{"compound": "methylated a-SiO2 representing SiOCH, with surface densities of 2.8 nm⁻² for Si-CH3 and 1.4 nm⁻² for OH", "system": "reaction AsH3 → AsH2* + H* (with the H going to the surface's O, opening one of the surface's Si-O bonds), supercell area 1.45 nm², p_gas = 10 Pa", "method": "transition-state theory on HSE06-D3(BJ)//r2SCAN+rVV10", "remark": "r2SCAN+rVV10 missed its lab check on sticking probabilities; a lower path may exist; one patch of a glass that a learned potential made; the product can fall back, so it assumes a further step that takes 1 s; the slab may have a lower form; with estimated vibrations", "log10(net TOF / s⁻¹) at 150 °C, without competing reactions": -27.8, "log10(net TOF / s⁻¹) at 250 °C, without competing reactions": -25.0, "log10(net TOF / s⁻¹) at 350 °C, without competing reactions": -23.1, "log10(net TOF / s⁻¹) at 450 °C, without competing reactions": -21.8}